Within r2SCAN, Rb2PtAs2 in Cmcm is found to have a volume per atom of 31.0 Å3/atom.